First-principles data

Si, cobalt at a substitutional site, charge -1, spin 1, about Cs symmetry, nucleus: Si with 1 Co at 2.33 Å and 3 Si at 2.34 to 2.37 Å, 2.33 Å from the atom with the most spin | HSE06 (remark: rough, as it's sensitive to the k-mesh; the isotropic part lacks core polarization) | ²⁹Si principal hyperfine coupling constant (smallest in magnitude): 50.8 MHz | ²⁹Si A-tensor principal component of second-largest magnitude: 51.9 MHz | largest-magnitude principal value of the ²⁹Si hyperfine tensor: 83.1 MHz
4H-SiC, aluminum substitutional on silicon paired with a carbon vacancy, 4H polytype, charge -2, spin 1/2, on the hexagonal site of Si and the quasi-cubic site of C, about Cs symmetry, nucleus: Si with 4 C at 1.87 to 1.90 Å, 3.13 Å from the atom with the most spin, mean of 2 alike | HSE06 (remark: rough, as it's sensitive to the k-mesh; the isotropic part lacks core polarization) | ²⁹Si principal hyperfine coupling constant (smallest in magnitude): -7.39 MHz | ²⁹Si A-tensor principal component of second-largest magnitude: -7.92 MHz | largest-magnitude principal value of the ²⁹Si hyperfine tensor: -14.7 MHz